Calculated properties

With vdW-DF3-opt2, we obtain for Ag₃Ge in No. 221 an enthalpy of formation of 0.09 eV per atom.

Calculations on Ca2AuO2Cl in R-3m with GGA-PBEsol yield an enthalpy of formation of -2.20 eV per atom.

Calculations on NbAlN₂ in No. 156 with RPA@r2SCAN (remark: doubtful: it includes the strain energy of another functional's geometry) yield an enthalpy of formation of -0.91 eV per atom.

Calculations on SrFe₂C₂ in No. 139 with GGA-PBEsol yield an enthalpy of formation of -0.17 eV per atom.